Simulation summary

| Compound | Space group | System | Theory | Remark | Result |
|---|---|---|---|---|---|
| Mn2ZnCl6 | C2/c | - | r2SCAN+U+rVV10 | - | electron density of states mass 2.3 m_e; effective density of conduction states at 300 K 8.7e+19 per cm³; distance to the next conduction band of its spin 0.07 eV; hole mass 4.4 m_e; hole density of states mass 5.3 m_e; effective density of valence states at 300 K 3.1e+20 per cm³ |
| BeLiSb | P63mc | - | r²SCAN | - | electron density of states mass 1.4 m_e; effective density of conduction states at 300 K 4.2e+19 per cm³; distance to the next conduction band 0.62 eV; hole mass 0.24 m_e; hole density of states mass 0.35 m_e; effective density of valence states at 300 K 5.1e+18 per cm³ |
| CuTl3Br9 | Cc | - | r2SCAN+U+rVV10 | - | sizes of spin moments (with spin-orbit coupling, Cu) 0.46 μB; net spin moment (with spin-orbit coupling) 0.99 μB per formula unit |
| SrScRh2 | P4/mmm | - | r²SCAN | - | absorption of a small sphere in water (400 to 700 nm) 23 μm²/μm³; absorption of a small sphere in water (700 to 1350 nm) 6.8 μm²/μm³ |
| Pt3La2Si5 | Ibam | - | r²SCAN | - | states at Fermi level with spin-orbit coupling 0.26 per eV per atom; cohesive energy with spin-orbit coupling 5.69 eV/atom |
| Na8Si7O18 | R-3m | - | r2SCAN + SOC | - | valence spin splitting 0.00 meV; valence spin splitting coefficient α 0.00 eV Å; conduction spin splitting 0.00 meV; conduction spin splitting coefficient α 0.00 eV Å |
| AlCuSrGe2 | I-4m2 | - | r²SCAN | - | permittivity at 633 nm (ε1) 6.4; permittivity at 633 nm (ε2) 19 |
| BaSr2Pt2 | P4/mbm | - | r²SCAN | - | mean interband ε2 from 800 to 2500 nm 22 |
| CsRb2MgF5 | Immm | - | r²SCAN | - | nearest neighbours (Mg–F) 2.02 Å; nearest neighbours (Rb–F) 2.77 Å; nearest neighbours (Cs–F) 3.11 Å |
| Zn2MgCs2S4 | C2/m | - | r2SCAN+rVV10 shifted to the HSE06 gap | - | onset of direct absorption at 1 per μm 4.05 eV; calculated onset above band gap 0.09 eV; onset of direct absorption at 10 per μm 4.67 eV; direct absorption at 589 nm 0.00 per μm; efficiency of an ideal solar cell 0.5 μm thick by direct absorption 0.0 % |
| K4P2S6 | P21/c | - | r2SCAN+rVV10 | - | mean electron mass 1.80 electron masses |
| Sr3Al2Sb4 | C2/m | - | r2SCAN+rVV10 | - | states at Fermi level with spin-orbit coupling 0.07 per eV per atom |
| IrRu3La2Ge4 | P-4m2 | 193Ir Mössbauer spectrum | r²SCAN | - | isomer shift against Ir metal (Ir) -0.45 mm/s |
| Rb3TiF8 | Cmcm | - | r²SCAN | - | effective density of valence states at 300 K 7.7e+20 per cm³; distance to the next valence band of its spin 0.03 eV; distance to the valence top of the other spin 0.41 eV |
| Cs4H2S | I-42d | - | r2SCAN+rVV10 | - | energy above hull 26 meV/atom; cohesive energy 2.25 eV/atom; density 3.87 g/cm³ |
| C12H17ClN3O6 | Fdd2 | - | r2SCAN+rVV10 | - | electron density of states mass 6.0 m_e; effective density of conduction states at 300 K 3.7e+20 per cm³; distance to the next conduction band of its spin 0.24 eV; hole mass 23 m_e; hole density of states mass 13 m_e; effective density of valence states at 300 K 1.2e+21 per cm³ |
| Y2Ge5 | Pmmn | - | r²SCAN | metallic, and in good metals electrons carry most of the heat | bulk over shear modulus 1.47; longitudinal sound speed 4.99 km/s; transverse sound speed 2.98 km/s; mean sound speed 3.30 km/s; Debye temperature 356 K; minimum lattice thermal conductivity 0.80 W/(m K) |
| Ga2Au5Ca2 | P4/mmm | - | r²SCAN | - | volume 20 Å³ per atom |
| TaCoBa2O6 | I4/mmm | - | HSE | - | sizes of the largest moments within atomic spheres (Co) 3.07 μB; sizes of the largest moments within atomic spheres (O) 0.17 μB |
| GaPtNb | F-43m | - | r²SCAN | - | bulk modulus 182 GPa |
| Ga3Nb2 | Fdd2 | - | r²SCAN | - | mean interband ε2 from 800 to 2500 nm 33 |
| Al4Au2Sc3 | C2/m | - | r²SCAN | - | bulk modulus 93 GPa |
| Mg2InAl | Pmmm | - | r²SCAN | - | volume 21 Å³ per atom |
| TaCo2Al5 | I4/mmm | - | r²SCAN | - | nearest neighbours (Co–Al) 2.38 Å; nearest neighbours (Ta–Al) 2.75 Å |